Simulation summary

Calculations on AsI3 [R-3, #148] with HSE06 yield a computed least direct gap of 2.88 eV, a computed band gap with spin-orbit coupling of 2.45 eV and a computed least direct gap with spin-orbit coupling of 2.63 eV. Experiment gives it a band gap of 2.31 eV (90 K, indirect, optical absorption).